DFT results

With r²SCAN, we obtain for TiNb₁₀Cu (P4mm) an atomic volume of 17 Å³/atom.
With r²SCAN, we obtain for NaMgPd₂ (P4/mmm) an atomic volume of 17 Å³/atom.
With r²SCAN+U, we obtain for Li₃CrO₃F (Pmmm) (remark: the magnetic order is undecided) a maximum local magnetic moment of 1.82 Bohr magnetons, a magnetic polarization J of 0.36 T, a Fermi-level spin polarization magnitude of 100 % and an energy advantage of parallel spin alignment over the best alternative arrangement of 0.0 meV per magnetic atom.
With HSE06, we obtain for BaCuSbSe₃ (P2₁/m) an E_form of -0.9 eV/atom.
Calculations on LiAgO (Cmme) with r²SCAN yield an electron effective mass for density of states calculations of 1.606 mₑ, a m*e along the lightest axis of 0.782 mₑ, a m*e along the heaviest axis of 2.032 mₑ, an energy separation to the next conduction band at the CBM of 1.77 eV, a hole density-of-states effective mass of 0.92 mₑ and a lowest hole effective mass in any crystal direction of 0.457 mₑ.
With r²SCAN with the coupling to phonons, we obtain for Heusler YPd₂In a γ (r2SCAN) of 7.29 mJ/(mol K²).
With rev-vdW-DF2, we obtain for NbOBr₂ (Cm) an atomic volume of 23 Å³/atom.
With r²SCAN, we obtain for PtSbTe (P2₁3) a width of the spectral range with hyperbolic behavior of 0.00 eV, a C*ab of 2, a lightness L* of 77, an a* of -1, a b* of -1 and a smallest principal value of ħω_p of 3.97 eV.
With r²SCAN+rVV10, we obtain for LiSbO₂ (C2/c) an E_form of -1.7 eV/atom.
With r²SCAN+rVV10, we obtain for CsNaHfSe₃ (Cmcm) an atomic volume of 32 Å³/atom.
Calculations on ErScO₃ (R3̄) with r²SCAN yield a high-frequency dielectric constant ε∞ of 4.11, a lowest zone-center optical phonon frequency of 129 1/cm, a max. Gamma-point phonon frequency (incl. LO/TO splitting) of 673 1/cm and a mean polar phonon frequency of 291 1/cm.
With r²SCAN+rVV10, we obtain for Ba2GaO3F (I4mm) a density ρ of 6.36 g/cm^3 and a cohesive energy (E_coh) of 5.40 eV/atom.
With r²SCAN, we obtain for Ti₂MoGeC₂ (P6₃/mmc) a density ρ of 6.50 g/cm^3, a decomposition energy (negative if stable) of 79 meV atom⁻¹, a cohesive energy (E_coh) of 6.32 eV/atom and a D(EF) of 0.43 per eV per atom.
Calculations on LiLuPt₂ (Fm3̄m) with r²SCAN yield a magnetic moment of 0.0 Bohr magnetons per atom.
With Boltzmann equation in r²SCAN, we obtain for BiScS₃ (Pnma) (temperature: 300) an average lattice thermal conductivity at 300 K from the Boltzmann transport equation with r2SCAN of 1.20 W/m·K, a κ_lat along the lowest-conductivity axis (T = 300 K, BTE, r²SCAN) of 1.13 W/m·K and a ratio of largest to smallest principal lattice thermal conductivity at 300 K from the phonon Boltzmann equation at the r²SCAN level of 1.10.
With r²SCAN+rVV10, averaged at 300 K, we obtain for Sc₂Sn₃S₇ (C2/m) an average effective mass of holes of 1.84 mₑ.
With r²SCAN, we obtain for Li4TcRhSi2 (P-4m2) a magnetic moment of 0.0 Bohr magnetons per atom.
Calculations on LiCoAs (F4̄3m) with r²SCAN yield a magnetic moment of 0.0 Bohr magnetons per atom.
Experimentally, SmCrO3 (Pnma) has a density of 7.352 g/cm³ (perovskite, from unit-cell volume). With r²SCAN, we obtain for SmCrO₃ (Pnma) a density ρ of 7.36 g/cm^3 and a decomposition energy (negative if stable) of -98 meV atom⁻¹.
With r²SCAN, we obtain for CdI (P3̄m1) a mh* along the heaviest direction of 4.50 mₑ, a vertical energy spacing from the valence band edge to the next band below of 0.97 eV, a smallest splitting between the lowest and next conduction bands near the conduction band minimum of 1.96 eV, a smallest energy separation to the next band among states near the valence band maximum of 0.90 eV and a r2SCAN mean in-plane electron effective mass me* of 0.26 mₑ.
With HSE06, we obtain for CsClF₄ (C2/m) a high-frequency dielectric constant ε∞ of 2.22, a lowest zone-center optical phonon frequency of 48 1/cm and a max. Gamma-point phonon frequency (incl. LO/TO splitting) of 682 1/cm.
Calculations on LuWSe₂Br₃ (P3̄) with HSE06 yield a calculated direct band gap of 1.82 eV.
Calculations on BaNi₂Sb₂ (I4/mmm) (wavelength: 633, thickness: 10) with PBEsol, from the optical spectrum yield a plasma frequency of the Drude term of 4.22 eV.
Calculations on TiGeO4 (Pmmm) with r²SCAN yield a high-frequency dielectric constant ε∞ of 5.48, a lowest zone-center optical phonon frequency of 19 1/cm, a max. Gamma-point phonon frequency (incl. LO/TO splitting) of 847 1/cm and a mean polar phonon frequency of 20 1/cm.
With r²SCAN, we obtain for Ca₃Al₂Ge₄O₁₄ (P321) a static k value of 18.
With r²SCAN+D4, we obtain for LiLuCl₄ (P2/c) a density ρ of 3.80 g/cm^3 and a decomposition energy (negative if stable) of 8 meV atom⁻¹.
Calculations on KTlBi₂S₄ (Imma) with r²SCAN+rVV10 yield an electron effective mass for density of states calculations of 0.22 mₑ, a m*e along the lightest axis of 0.14 mₑ, a m*e along the heaviest axis of 0.56 mₑ, an energy separation to the next conduction band at the CBM of 0.13 eV, a hole density-of-states effective mass of 0.17 mₑ and a lowest hole effective mass in any crystal direction of 0.15 mₑ.
With HSE06, we obtain for perovskite KMgF₃ a calculated bandgap energy of 9.6 eV.
With r²SCAN+U, we obtain for Li₂MgMnO₄ (C2/m) an E_form of -2.4 eV/atom.
With r²SCAN+rVV10, we obtain for GaGe₂Te₃ (P3m1) a density ρ of 5.77 g/cm^3, a cohesive energy (E_coh) of 3.25 eV/atom and a D(EF) of 0.087 per eV per atom.
Calculations on B-Ta₂O₅ with the Bethe-Salpeter equation (on r²SCAN's bands) yield a S1 exciton binding energy (BSE) of 0.645 eV, a splitting between the lowest singlet and the lowest bright exciton of 0.000 meV, a splitting between the lowest singlet and the first non-dark singlet of 0.000 meV, a total oscillator strength f_tot of the first bright exciton of 0.19 per nm³, a lowest bright exciton oscillator strength for optimally polarised light of 0.6 per nm³ and a singlet–triplet energy gap ΔEST of 97.5 meV.
Calculations on NaSc(SO4)2 (P3) with r²SCAN+rVV10 yield an atomic volume of 15 Å³/atom.